Q: What does PBE0-D3(BJ) on r2SCAN+rVV10 geometries give for the reaction Si-H + HF → Si-F + H2 of one molecule with one Si-H bond in amorphous hydrogenated silicon carbonitride (a-SiCN:H) containing 39 at.% hydrogen (Si<sub>36</sub>N<sub>22</sub>C<sub>28</sub>H<sub>54</sub> model) (at one 1.5 Å bond picked for a low product, with the attacked Si bonded to 1 H, 2 N and 1 C, and the leaving H to 1 Si) (remark: the glass is a bond-switching model)?
A: The calculated E<sub>g</sub>(Γ) before the molecule arrives is 5.49 eV, the calculated cell bandgap at the Γ point with the molecule adjacent, prior to reaction is 5.56 eV, the calculated E<sub>g</sub> (Γ point, TS) is 5.54 eV and the calculated supercell band gap at Γ in the product state is 5.52 eV.